First-principles data

[SevenNet-0 (machine-learned potential)] hexagonal Ni-Cu compound NiCu in P-6m2, No. 187: volume = 11.2 Å³ per atom
[GFN1-xTB (tight binding)] tetragonal InGaN2 (indium gallium nitride) in P4/mmm, No. 123: volume = 12.6 Å³ per atom